Relaxed structures from a DFT study of Nb on Si's site at the C core of the basal 90° Shockley partial in SiC (P63mc)

They can include metastable forms and reference structures, such as a clean host or a free molecule. Learned potentials proposed many of the starting structures, and made any amorphous part.

The defect in the dipole's cell (C448NbSi447, net moment 1 μB), relaxed in r2SCAN:
896
Lattice="19.5304 -20.1947 -1.4829 17.7455 20.1947 1.5496 0 0 12.3107" pbc="T T T"
C 7.006 -2.981 -0.083
Si 5.327 -2.256 -0.104
C 19.093 -17.971 -0.039
Si 20.888 -17.346 -0.041
C 20.978 -15.451 -0.015
C 15.687 -15.424 -0.017
Si 17.46 -14.801 -0.011
Si 22.77 -14.826 -0.01
C 17.498 -12.908 0.011
C 22.811 -12.92 0.018
Si 15.735 -12.275 0.013
Si 21.039 -12.286 0.018
Si 26.382 -12.304 0.038
C 10.429 -10.414 0.025
C 15.735 -10.396 0.033
C 21.05 -10.39 0.038
C 26.395 -10.389 0.048
Si 13.963 -9.778 0.034
Si 19.271 -9.76 0.04
Si 24.616 -9.744 0.047
C 8.648 -7.95 0.007
C 29.972 -7.823 0.05
Si 10.42 -7.355 0.04
C 31.811 -5.316 0.025
Si 6.932 -4.853 -0.032
Si 28.179 -4.575 0.035
C 33.733 -2.812 -0.01
C 28.169 -2.601 0
Si 31.965 -2.15 -0.025
C 13.941 -7.899 0.053
C 19.25 -7.863 0.061
C 24.614 -7.828 0.064
Si 15.697 -7.259 0.062
Si 21.022 -7.23 0.066
Si 26.398 -7.176 0.065
C 10.411 -5.506 0.066
C 15.646 -5.375 0.088
C 20.969 -5.339 0.089
C 26.383 -5.255 0.08
Si 12.139 -4.818 0.088
Si 17.394 -4.728 0.093
Si 22.739 -4.692 0.096
C 12.083 -2.933 0.138
C 17.282 -2.836 0.118
C 22.623 -2.799 0.126
Si 15.487 -2.22 0.128
Si 20.797 -2.187 0.121
Si 26.226 -2.075 0.132
C 20.583 -0.304 0.141
Si 18.778 0.323 0.132
Si 10.317 -2.409 0.162
C 15.267 -0.335 0.155
Si 13.444 0.281 0.199
Si 24.051 0.37 0.197
C 25.844 -0.22 0.302
C 9.892 -0.576 0.462
C 8.295 -0.559 1.105
C 29.619 -0.194 1.301
C 4.427 -2.882 1.443
Si 7.883 -2.393 1.443
Si 2.704 -2.217 1.447
C 2.913 -0.322 1.405
Si 4.734 0.288 1.359
Si 31.408 0.386 1.422
C 4.885 2.182 1.408
Si 6.712 2.762 1.409
Si 18.238 -17.333 1.503
C 23.649 -15.472 1.526
C 18.324 -15.441 1.524
Si 14.831 -14.776 1.526
Si 20.106 -14.812 1.528
C 14.856 -12.893 1.548
Si 7.766 -7.349 1.539
C 7.778 -5.492 1.523
C 30.997 -2.759 1.527
Si 34.665 -2.186 1.522
Si 29.207 -2.05 1.499
C 34.874 -0.292 1.485
Si 36.675 0.332 1.496
C 31.584 2.275 1.496
Si 33.356 2.882 1.509
Si 28.167 3.021 1.525
C 6.809 4.677 1.482
C 28.179 4.87 1.54
Si 8.617 5.315 1.541
Si 29.948 5.452 1.538
C 8.625 7.242 1.539
C 12.208 9.782 1.548
Si 10.43 10.441 1.541
Si 15.777 10.408 1.55
C 15.799 12.31 1.528
C 21.099 12.283 1.533
Si 17.583 12.931 1.526
Si 22.871 12.886 1.535
Si 12.241 12.976 1.526
C 17.641 14.824 1.504
C 22.906 14.762 1.51
Si 14.097 15.485 1.501
Si 19.431 15.451 1.499
C 19.548 17.348 1.466
Si 17.804 17.995 1.466
C 20.149 -12.913 1.552
C 25.486 -12.942 1.572
Si 13.091 -12.271 1.55
Si 18.381 -12.282 1.554
Si 23.71 -12.294 1.563
C 13.088 -10.405 1.568
C 18.387 -10.394 1.575
C 23.723 -10.388 1.581
Si 11.313 -9.805 1.567
Si 16.613 -9.765 1.576
Si 21.941 -9.754 1.582
Si 27.29 -9.744 1.591
C 11.302 -7.943 1.579
C 16.589 -7.875 1.597
C 21.927 -7.85 1.602
C 27.295 -7.816 1.6
Si 13.054 -7.297 1.594
Si 18.352 -7.243 1.603
Si 23.706 -7.208 1.606
Si 29.079 -7.169 1.588
C 13.02 -5.423 1.623
C 18.297 -5.355 1.627
C 23.665 -5.309 1.628
C 29.092 -5.235 1.575
Si 9.541 -4.915 1.607
Si 14.755 -4.754 1.632
Si 20.056 -4.714 1.632
Si 30.923 -4.659 1.561
Si 25.446 -4.645 1.63
C 10.615 2.062 1.575
C 21.255 2.23 1.648
C 26.432 2.39 1.639
Si 12.357 2.778 1.638
Si 17.714 2.838 1.642
Si 22.992 2.877 1.646
C 12.251 4.68 1.602
C 17.623 4.727 1.612
C 22.925 4.762 1.611
Si 14.032 5.337 1.603
Si 19.386 5.366 1.608
Si 24.667 5.432 1.596
C 13.998 7.244 1.577
C 19.343 7.259 1.583
C 24.645 7.302 1.578
C 29.954 7.321 1.558
Si 12.208 7.869 1.567
Si 17.562 7.881 1.578
Si 22.871 7.895 1.58
Si 28.18 7.922 1.563
C 17.552 9.772 1.556
C 22.857 9.767 1.563
Si 21.089 10.397 1.556
Si 26.398 10.381 1.566
C 9.554 -3.082 1.675
C 14.657 -2.862 1.665
C 19.938 -2.821 1.657
C 25.353 -2.745 1.668
Si 12.875 -2.265 1.685
Si 18.131 -2.202 1.658
Si 23.489 -2.157 1.67
C 17.929 -0.317 1.672
C 23.223 -0.279 1.722
Si 16.118 0.308 1.685
Si 21.424 0.338 1.684
C 15.955 2.202 1.652
C 12.597 -0.383 1.767
Si 10.739 0.174 1.884
Si 26.625 0.545 1.883
Si 7.422 0.179 2.742
Si 28.832 0.549 2.805
C 5.577 -0.384 2.874
C 7.465 2.05 2.947
C 19.093 -17.97 3.04
Si 20.889 -17.346 3.041
Si 6.931 -4.852 3.046
C 7.002 -2.978 2.995
Si 5.314 -2.267 2.974
C 32.233 -0.263 2.975
Si 2.06 0.319 2.956
Si 34.031 0.349 3.019
C 2.222 2.211 2.978
C 34.2 2.239 3.045
C 29.008 2.395 3.041
Si 4.03 2.826 2.97
Si 30.766 2.944 3.043
Si 5.924 5.334 3.026
C 14.974 14.841 3.043
C 20.285 14.805 3.043
Si 22.065 15.418 3.039
Si 16.775 15.465 3.038
C 16.89 17.362 3.012
C 20.978 -15.451 3.064
C 15.687 -15.424 3.061
Si 17.46 -14.801 3.066
Si 22.77 -14.826 3.07
C 17.498 -12.908 3.089
C 22.812 -12.921 3.097
Si 15.735 -12.275 3.091
Si 21.039 -12.286 3.096
Si 26.384 -12.308 3.121
C 10.429 -10.414 3.102
C 15.735 -10.396 3.111
C 21.051 -10.39 3.116
C 26.396 -10.392 3.127
Si 13.963 -9.778 3.111
Si 19.271 -9.76 3.118
Si 24.617 -9.745 3.125
C 8.648 -7.95 3.084
C 13.941 -7.9 3.131
C 19.25 -7.863 3.139
C 24.614 -7.829 3.141
C 29.972 -7.823 3.127
Si 10.42 -7.355 3.117
Si 15.697 -7.26 3.139
Si 21.022 -7.23 3.144
Si 26.399 -7.176 3.143
C 10.412 -5.506 3.143
C 31.811 -5.316 3.103
Si 28.179 -4.575 3.113
C 33.733 -2.812 3.068
C 28.169 -2.601 3.078
Si 31.965 -2.15 3.053
C 9.517 4.731 3.089
C 14.946 4.711 3.149
C 25.548 4.833 3.136
C 30.811 4.817 3.071
Si 11.326 5.307 3.128
Si 16.718 5.355 3.146
Si 22.035 5.383 3.146
Si 27.302 5.467 3.09
C 11.317 7.231 3.108
C 16.676 7.253 3.121
C 21.999 7.268 3.122
C 27.296 7.328 3.1
Si 9.528 7.866 3.09
Si 14.889 7.875 3.114
Si 20.223 7.884 3.119
Si 25.521 7.914 3.113
C 9.536 9.791 3.08
C 14.884 9.774 3.092
C 20.208 9.768 3.098
C 25.512 9.774 3.106
Si 13.106 10.418 3.085
Si 18.439 10.404 3.092
Si 23.738 10.387 3.099
C 13.126 12.33 3.068
C 18.456 12.299 3.069
C 23.739 12.26 3.079
Si 14.919 12.945 3.064
Si 20.232 12.917 3.067
C 15.647 -5.377 3.165
C 20.969 -5.339 3.167
C 26.383 -5.255 3.158
Si 12.139 -4.818 3.165
Si 17.395 -4.729 3.17
Si 22.739 -4.692 3.173
C 12.085 -2.931 3.215
C 17.283 -2.836 3.195
C 22.623 -2.799 3.204
Si 10.321 -2.396 3.24
Si 15.489 -2.222 3.206
Si 20.797 -2.187 3.199
Si 26.226 -2.075 3.21
C 15.269 -0.336 3.234
C 20.583 -0.304 3.219
Si 18.778 0.323 3.21
C 13.272 2.167 3.207
C 18.616 2.215 3.186
C 23.87 2.26 3.192
Nb 9.486 2.589 3.215
Si 15.04 2.817 3.188
Si 20.365 2.852 3.182
Si 25.572 2.971 3.175
C 20.282 4.738 3.152
Si 13.445 0.273 3.283
Si 24.05 0.37 3.274
C 25.844 -0.22 3.379
C 9.897 -0.542 3.554
C 8.3 -0.546 4.171
C 29.619 -0.195 4.379
Si 4.736 0.287 4.444
C 4.427 -2.881 4.528
Si 7.886 -2.387 4.519
Si 2.704 -2.217 4.528
C 2.914 -0.322 4.489
Si 31.408 0.386 4.5
C 4.886 2.181 4.517
Si 6.708 2.764 4.519
C 19.548 17.347 4.545
Si 17.804 17.994 4.545
C 17.997 19.89 4.518
Si 18.237 -17.332 4.582
C 23.649 -15.47 4.606
C 18.324 -15.441 4.602
Si 14.831 -14.776 4.603
Si 20.106 -14.811 4.606
C 14.856 -12.893 4.626
C 20.149 -12.912 4.63
Si 13.091 -12.271 4.628
Si 18.381 -12.282 4.631
Si 23.709 -12.294 4.642
C 13.088 -10.405 4.646
Si 11.313 -9.805 4.644
Si 7.767 -7.349 4.616
C 7.779 -5.492 4.599
Si 30.923 -4.659 4.639
C 30.997 -2.759 4.605
Si 34.665 -2.186 4.6
Si 29.207 -2.05 4.576
C 34.874 -0.292 4.564
Si 36.676 0.332 4.575
C 31.584 2.275 4.574
Si 33.356 2.882 4.587
Si 28.167 3.021 4.602
C 6.811 4.676 4.566
C 28.179 4.87 4.618
Si 8.625 5.301 4.634
Si 29.948 5.452 4.615
C 8.628 7.234 4.636
C 29.954 7.321 4.636
Si 12.208 7.868 4.646
Si 28.18 7.922 4.64
C 12.208 9.781 4.627
C 17.552 9.772 4.634
C 22.857 9.767 4.64
Si 10.43 10.44 4.618
Si 15.777 10.408 4.628
Si 21.089 10.397 4.634
Si 26.398 10.381 4.644
C 15.799 12.31 4.606
C 21.099 12.283 4.611
Si 17.583 12.931 4.604
Si 22.87 12.887 4.613
Si 12.241 12.975 4.604
C 17.641 14.824 4.582
C 22.905 14.763 4.589
Si 19.431 15.45 4.577
Si 14.097 15.485 4.579
C 25.484 -12.944 4.651
C 18.387 -10.394 4.652
C 23.723 -10.388 4.659
Si 16.613 -9.765 4.654
Si 21.941 -9.754 4.66
Si 27.291 -9.745 4.669
C 11.302 -7.944 4.656
C 16.588 -7.875 4.675
C 21.928 -7.85 4.68
C 27.296 -7.817 4.678
Si 13.054 -7.298 4.672
Si 18.352 -7.243 4.681
Si 23.706 -7.209 4.684
Si 29.079 -7.17 4.665
C 13.02 -5.424 4.7
C 18.297 -5.356 4.705
C 23.666 -5.31 4.705
C 29.092 -5.235 4.653
Si 9.541 -4.913 4.681
Si 14.757 -4.756 4.71
Si 20.056 -4.714 4.71
Si 25.446 -4.645 4.708
C 9.556 -3.079 4.748
C 14.662 -2.867 4.743
C 19.938 -2.821 4.735
C 25.352 -2.745 4.746
Si 18.131 -2.203 4.736
Si 23.489 -2.157 4.747
C 15.956 2.201 4.734
C 21.255 2.23 4.726
C 26.432 2.39 4.716
Si 17.715 2.838 4.721
Si 22.992 2.877 4.724
C 12.245 4.668 4.681
C 17.623 4.727 4.69
C 22.925 4.762 4.689
Si 14.029 5.332 4.681
Si 19.386 5.366 4.686
Si 24.667 5.432 4.674
C 13.996 7.24 4.656
C 19.343 7.259 4.661
C 24.645 7.302 4.655
Si 17.562 7.881 4.656
Si 22.871 7.895 4.657
Si 12.882 -2.273 4.766
C 17.93 -0.317 4.751
C 23.223 -0.279 4.8
Si 16.12 0.308 4.765
Si 21.424 0.338 4.762
Si 12.362 2.762 4.759
C 12.609 -0.401 4.851
C 10.654 2.004 4.886
Si 10.758 0.145 5.023
Si 26.625 0.545 4.961
Si 7.49 0.204 5.819
C 5.614 -0.361 5.949
Si 28.832 0.549 5.883
Si 2.061 0.32 6.037
C 7.693 2.105 6.022
C 19.093 -17.97 6.119
Si 20.888 -17.344 6.12
C 15.686 -15.424 6.138
C 20.977 -15.45 6.142
Si 17.459 -14.801 6.144
Si 22.77 -14.825 6.148
Si 6.933 -4.853 6.123
C 7.008 -2.979 6.071
C 33.732 -2.811 6.145
Si 5.328 -2.255 6.051
Si 31.965 -2.15 6.13
C 32.233 -0.263 6.053
Si 34.031 0.349 6.097
C 2.221 2.213 6.062
C 34.2 2.239 6.123
C 29.008 2.395 6.119
Si 4.029 2.827 6.059
Si 30.765 2.944 6.12
C 30.811 4.817 6.148
Si 5.924 5.334 6.106
C 13.126 12.33 6.146
C 18.457 12.299 6.147
Si 14.919 12.945 6.142
Si 20.233 12.917 6.145
C 14.974 14.841 6.121
C 20.285 14.806 6.121
Si 22.065 15.419 6.12
Si 16.775 15.465 6.116
C 16.891 17.362 6.09
C 17.497 -12.907 6.166
C 22.811 -12.92 6.175
Si 15.735 -12.275 6.168
Si 21.038 -12.285 6.174
Si 26.388 -12.314 6.197
C 10.429 -10.414 6.18
C 15.735 -10.396 6.188
C 21.051 -10.39 6.194
C 26.399 -10.396 6.204
Si 13.962 -9.778 6.189
Si 19.271 -9.76 6.196
Si 24.619 -9.747 6.202
C 8.648 -7.951 6.161
C 13.941 -7.9 6.208
C 19.25 -7.863 6.217
C 24.615 -7.83 6.219
C 29.973 -7.823 6.205
Si 10.419 -7.356 6.194
Si 15.697 -7.26 6.218
Si 21.022 -7.231 6.222
Si 26.399 -7.177 6.22
C 10.411 -5.506 6.219
C 15.647 -5.377 6.244
C 20.969 -5.339 6.244
C 26.383 -5.255 6.235
C 31.811 -5.316 6.181
Si 12.14 -4.822 6.244
Si 17.395 -4.729 6.249
Si 28.179 -4.575 6.19
C 28.169 -2.601 6.155
Si 9.575 2.689 6.244
C 9.537 4.623 6.189
C 14.947 4.711 6.228
C 20.282 4.738 6.23
C 25.548 4.833 6.214
Si 11.328 5.295 6.207
Si 16.718 5.355 6.224
Si 22.035 5.383 6.224
Si 27.302 5.467 6.168
C 11.312 7.221 6.185
C 16.676 7.253 6.198
C 21.999 7.268 6.2
C 27.296 7.328 6.177
Si 9.53 7.87 6.17
Si 14.888 7.873 6.192
Si 20.223 7.884 6.197
Si 25.521 7.914 6.19
C 9.538 9.792 6.159
C 14.883 9.773 6.17
C 20.209 9.768 6.176
C 25.512 9.774 6.184
Si 13.106 10.418 6.163
Si 18.439 10.404 6.169
Si 23.738 10.387 6.176
C 23.739 12.26 6.157
Si 22.739 -4.693 6.251
C 12.086 -2.938 6.294
C 17.283 -2.837 6.274
C 22.623 -2.799 6.282
Si 10.321 -2.419 6.326
Si 15.49 -2.222 6.285
Si 20.797 -2.187 6.277
Si 26.226 -2.075 6.288
C 15.272 -0.337 6.314
C 20.583 -0.304 6.297
Si 18.778 0.322 6.288
C 13.296 2.167 6.302
C 18.616 2.215 6.264
C 23.871 2.26 6.269
Si 15.05 2.819 6.274
Si 20.365 2.852 6.26
Si 25.572 2.971 6.253
Si 13.451 0.274 6.364
Si 24.051 0.37 6.352
C 25.844 -0.22 6.457
C 9.9 -0.593 6.631
C 8.31 -0.562 7.253
C 29.619 -0.195 7.456
Si 4.755 0.292 7.517
C 4.433 -2.876 7.602
Si 7.886 -2.394 7.599
Si 2.709 -2.214 7.604
C 2.926 -0.318 7.564
C 34.874 -0.292 7.641
Si 31.408 0.386 7.578
C 4.934 2.184 7.578
Si 6.779 2.771 7.584
C 6.82 4.678 7.642
C 19.548 17.348 7.624
Si 17.805 17.995 7.624
C 17.997 19.891 7.597
Si 18.235 -17.332 7.658
C 23.653 -15.47 7.681
C 18.323 -15.44 7.679
Si 14.831 -14.776 7.681
Si 20.104 -14.81 7.683
C 14.856 -12.893 7.704
C 20.148 -12.912 7.707
C 25.486 -12.944 7.727
Si 13.091 -12.271 7.706
Si 18.38 -12.282 7.709
Si 23.71 -12.294 7.719
C 13.088 -10.405 7.724
C 18.387 -10.393 7.73
C 23.724 -10.388 7.737
Si 11.313 -9.806 7.722
Si 16.613 -9.764 7.732
Si 21.941 -9.754 7.737
Si 27.291 -9.746 7.747
C 11.302 -7.944 7.734
Si 7.765 -7.351 7.694
Si 29.079 -7.169 7.743
C 7.777 -5.496 7.678
C 29.092 -5.235 7.731
Si 30.923 -4.659 7.717
C 30.997 -2.758 7.683
Si 34.665 -2.185 7.678
Si 29.207 -2.05 7.654
Si 36.676 0.333 7.653
C 31.583 2.275 7.651
Si 33.355 2.882 7.664
Si 28.167 3.021 7.68
C 28.179 4.87 7.696
Si 8.629 5.287 7.71
Si 29.948 5.452 7.693
C 8.636 7.219 7.706
C 13.995 7.239 7.733
C 19.343 7.259 7.739
C 24.645 7.302 7.733
C 29.954 7.321 7.714
Si 12.206 7.864 7.722
Si 17.562 7.88 7.734
Si 22.871 7.895 7.735
Si 28.18 7.922 7.718
C 12.207 9.778 7.704
C 17.552 9.771 7.712
C 22.857 9.767 7.718
Si 10.43 10.44 7.697
Si 15.777 10.408 7.705
Si 21.09 10.397 7.711
Si 26.397 10.381 7.721
C 15.799 12.31 7.684
C 21.099 12.283 7.689
Si 17.583 12.931 7.682
Si 22.871 12.887 7.691
Si 12.242 12.976 7.682
C 17.641 14.824 7.659
C 22.907 14.763 7.667
Si 14.097 15.485 7.656
Si 19.431 15.451 7.655
C 16.588 -7.875 7.753
C 21.928 -7.85 7.757
C 27.296 -7.818 7.755
Si 13.054 -7.298 7.75
Si 18.352 -7.243 7.759
Si 23.707 -7.209 7.762
C 13.02 -5.425 7.779
C 18.297 -5.355 7.783
C 23.666 -5.31 7.783
Si 9.54 -4.922 7.762
Si 14.754 -4.753 7.787
Si 20.056 -4.714 7.788
Si 25.446 -4.645 7.786
C 9.552 -3.095 7.832
C 14.655 -2.86 7.821
C 19.938 -2.821 7.813
C 25.353 -2.745 7.824
Si 12.871 -2.262 7.842
Si 18.131 -2.202 7.814
Si 23.489 -2.157 7.825
C 17.93 -0.317 7.829
Si 16.12 0.308 7.844
Si 21.425 0.338 7.839
C 10.519 2.081 7.834
C 15.96 2.201 7.816
C 21.257 2.23 7.803
C 26.432 2.39 7.794
Si 12.32 2.765 7.81
Si 17.717 2.838 7.801
Si 22.993 2.877 7.802
C 12.244 4.669 7.759
C 17.623 4.727 7.768
C 22.926 4.762 7.766
Si 14.028 5.33 7.759
Si 19.386 5.366 7.764
Si 24.667 5.432 7.752
C 12.585 -0.379 7.925
C 23.224 -0.279 7.877
Si 26.625 0.545 8.038
Si 10.71 0.18 8.061
Si 7.491 0.205 8.902
C 5.617 -0.36 9.028
Si 28.832 0.549 8.96
Si 5.329 -2.254 9.129
C 32.233 -0.263 9.13
Si 2.067 0.321 9.11
C 7.684 2.105 9.117
C 2.233 2.213 9.132
Si 4.05 2.827 9.126
C 19.092 -17.97 9.192
Si 20.888 -17.344 9.19
C 20.977 -15.45 9.216
C 15.686 -15.424 9.216
Si 17.459 -14.801 9.221
Si 22.77 -14.825 9.222
C 17.497 -12.907 9.244
Si 15.735 -12.275 9.246
C 8.648 -7.951 9.239
Si 6.932 -4.853 9.202
C 7.007 -2.98 9.151
C 33.732 -2.811 9.223
C 28.169 -2.601 9.233
Si 31.964 -2.149 9.208
Si 34.03 0.349 9.174
C 34.198 2.24 9.201
C 29.008 2.395 9.197
Si 30.765 2.944 9.198
C 30.811 4.817 9.226
Si 5.927 5.334 9.183
Si 27.302 5.467 9.246
Si 9.531 7.866 9.246
C 9.537 9.79 9.235
C 14.883 9.772 9.247
Si 13.106 10.417 9.24
Si 18.439 10.404 9.247
C 13.126 12.329 9.223
C 18.457 12.3 9.224
C 23.738 12.259 9.235
Si 14.919 12.945 9.219
Si 20.233 12.918 9.223
C 14.974 14.841 9.199
C 20.287 14.807 9.199
Si 22.068 15.422 9.196
Si 16.776 15.465 9.194
C 16.891 17.363 9.168
C 22.81 -12.919 9.25
Si 21.038 -12.285 9.25
Si 26.386 -12.312 9.274
C 10.429 -10.414 9.258
C 15.735 -10.396 9.266
C 21.05 -10.39 9.271
C 26.398 -10.394 9.282
Si 13.962 -9.778 9.267
Si 19.271 -9.759 9.273
Si 24.618 -9.746 9.28
C 13.941 -7.9 9.287
C 19.25 -7.863 9.294
C 24.615 -7.83 9.297
C 29.973 -7.823 9.282
Si 10.42 -7.357 9.273
Si 15.697 -7.259 9.295
Si 21.022 -7.23 9.299
Si 26.399 -7.176 9.298
C 10.412 -5.509 9.299
C 15.646 -5.375 9.322
C 20.969 -5.339 9.322
C 26.383 -5.255 9.313
C 31.811 -5.316 9.258
Si 12.139 -4.819 9.321
Si 17.394 -4.728 9.326
Si 22.739 -4.693 9.329
Si 28.179 -4.575 9.268
C 18.62 2.215 9.342
C 23.871 2.26 9.347
Si 9.546 2.694 9.305
Si 15.033 2.817 9.344
Si 20.368 2.852 9.337
Si 25.572 2.971 9.331
C 9.529 4.627 9.27
C 14.943 4.709 9.305
C 20.283 4.738 9.307
C 25.548 4.833 9.291
Si 11.325 5.295 9.287
Si 16.717 5.354 9.301
Si 22.036 5.383 9.301
C 11.312 7.22 9.264
C 16.675 7.252 9.276
C 21.999 7.268 9.277
C 27.296 7.328 9.255
Si 14.887 7.873 9.269
Si 20.223 7.884 9.274
Si 25.521 7.914 9.268
C 20.209 9.768 9.253
C 25.512 9.774 9.262
Si 23.738 10.386 9.254
C 12.084 -2.934 9.371
C 17.281 -2.835 9.351
C 22.624 -2.799 9.359
Si 10.319 -2.41 9.396
Si 15.485 -2.219 9.362
Si 20.797 -2.187 9.354
Si 26.226 -2.075 9.365
C 15.263 -0.334 9.39
C 20.584 -0.304 9.374
Si 13.435 0.278 9.437
Si 18.78 0.323 9.366
Si 24.051 0.37 9.43
C 13.257 2.17 9.362
C 25.844 -0.22 9.535
C 9.897 -0.576 9.696
C 8.306 -0.559 10.336
C 29.619 -0.195 10.534
C 2.924 -0.318 10.641
Si 4.753 0.293 10.595
Si 18.237 -17.333 10.735
C 4.432 -2.876 10.679
Si 7.887 -2.392 10.676
Si 2.708 -2.214 10.681
Si 29.207 -2.05 10.732
C 34.874 -0.292 10.718
Si 36.676 0.333 10.728
Si 31.408 0.386 10.656
C 4.929 2.184 10.657
C 31.583 2.275 10.729
Si 6.771 2.769 10.663
Si 33.355 2.882 10.742
C 6.817 4.678 10.72
C 17.642 14.824 10.737
C 22.906 14.763 10.744
Si 14.097 15.485 10.734
Si 19.432 15.452 10.732
C 19.55 17.349 10.7
Si 17.806 17.995 10.7
C 18.001 19.891 10.673
C 23.647 -15.47 10.755
C 18.324 -15.441 10.757
Si 14.831 -14.776 10.759
Si 20.106 -14.811 10.76
C 14.856 -12.893 10.781
C 20.149 -12.912 10.785
C 25.482 -12.942 10.803
Si 13.091 -12.271 10.784
Si 18.381 -12.282 10.787
Si 23.708 -12.293 10.795
C 13.088 -10.405 10.802
C 18.387 -10.394 10.808
C 23.723 -10.387 10.814
Si 11.313 -9.806 10.8
Si 16.613 -9.764 10.809
Si 21.941 -9.754 10.815
Si 27.29 -9.743 10.824
C 11.302 -7.944 10.812
C 16.588 -7.875 10.831
C 21.927 -7.85 10.835
C 27.295 -7.816 10.833
Si 7.766 -7.351 10.772
Si 13.054 -7.297 10.828
Si 18.352 -7.243 10.836
Si 23.706 -7.208 10.839
Si 29.079 -7.169 10.821
C 7.778 -5.495 10.755
C 29.092 -5.235 10.808
Si 9.541 -4.918 10.838
Si 30.923 -4.659 10.794
C 30.997 -2.759 10.76
Si 34.665 -2.185 10.755
Si 28.167 3.021 10.758
C 12.242 4.672 10.838
C 17.623 4.727 10.845
C 22.926 4.762 10.844
C 28.179 4.87 10.773
Si 8.626 5.291 10.786
Si 14.028 5.332 10.837
Si 19.386 5.366 10.841
Si 24.667 5.432 10.829
Si 29.948 5.452 10.771
C 8.635 7.223 10.782
C 13.995 7.24 10.811
C 19.343 7.259 10.816
C 24.645 7.302 10.811
C 29.954 7.321 10.791
Si 12.206 7.865 10.801
Si 17.562 7.881 10.811
Si 22.871 7.895 10.813
Si 28.18 7.923 10.796
C 12.207 9.779 10.781
C 17.552 9.772 10.789
C 22.857 9.767 10.796
Si 10.43 10.442 10.773
Si 15.777 10.408 10.782
Si 21.09 10.397 10.789
Si 26.397 10.381 10.799
C 15.8 12.31 10.761
C 21.099 12.283 10.766
Si 17.584 12.932 10.759
Si 22.871 12.887 10.768
Si 12.242 12.976 10.759
C 13.019 -5.424 10.856
C 18.296 -5.355 10.86
C 23.666 -5.309 10.86
Si 14.753 -4.752 10.865
Si 20.055 -4.714 10.866
Si 25.446 -4.645 10.863
C 9.554 -3.088 10.905
C 14.653 -2.859 10.899
C 19.938 -2.821 10.89
C 25.353 -2.745 10.901
Si 12.869 -2.259 10.92
Si 18.13 -2.202 10.891
Si 23.489 -2.156 10.903
C 17.929 -0.317 10.905
Si 16.118 0.309 10.918
Si 21.425 0.339 10.917
C 10.513 2.087 10.887
C 15.958 2.202 10.882
C 21.257 2.23 10.881
C 26.432 2.39 10.872
Si 12.316 2.77 10.886
Si 17.716 2.838 10.873
Si 22.993 2.877 10.88
C 12.581 -0.375 11.004
C 23.224 -0.279 10.955
Si 10.706 0.187 11.134
Si 26.625 0.545 11.116
Si 7.485 0.206 11.982
Si 28.832 0.549 12.038
C 5.611 -0.361 12.108
C 32.233 -0.263 12.208
Si 2.06 0.32 12.185
C 7.675 2.106 12.198
C 2.219 2.213 12.204
Si 4.026 2.828 12.194
C 16.891 17.363 12.244
Si 34.031 0.349 12.252
C 34.2 2.239 12.278
C 29.008 2.395 12.275
Si 30.765 2.944 12.276
C 9.528 4.634 12.343
C 30.811 4.817 12.304
Si 5.921 5.336 12.259
Si 27.302 5.467 12.323
C 11.31 7.224 12.342
C 27.296 7.328 12.333
Si 9.529 7.875 12.32
Si 14.889 7.875 12.346
Si 25.521 7.914 12.346
C 9.538 9.795 12.311
C 14.884 9.774 12.324
C 20.209 9.768 12.331
C 25.512 9.774 12.34
Si 13.106 10.418 12.317
Si 18.439 10.404 12.325
Si 23.738 10.386 12.332
C 13.126 12.33 12.3
C 18.457 12.3 12.302
C 23.739 12.259 12.312
Si 14.919 12.945 12.297
Si 20.233 12.918 12.301
C 14.974 14.841 12.276
C 20.287 14.807 12.276
Si 22.067 15.421 12.273
Si 16.776 15.465 12.271
C 13.285 2.173 12.424
C 18.616 2.215 12.418
C 23.871 2.26 12.425
Si 9.54 2.706 12.367
Si 15.046 2.821 12.413
Si 20.365 2.852 12.414
Si 25.572 2.971 12.409
C 14.947 4.713 12.381
C 20.282 4.738 12.385
C 25.548 4.833 12.369
Si 11.325 5.3 12.365
Si 16.719 5.356 12.378
Si 22.035 5.383 12.379
C 16.676 7.254 12.353
C 21.999 7.268 12.355
Si 20.223 7.884 12.352
C 17.997 19.89 13.749
